Computed values

DFT-PBEsol predicts that rhombohedral AlYB2N4 [R3m] has a calculated energy band gap of 1.53 eV.